First-principles data

compound & symmetry & method & volume per atom [Å³/atom] \\
\hline
SiZr$_3$O$_8$ & Pmm2, orthorhombic & PBE & 11 \\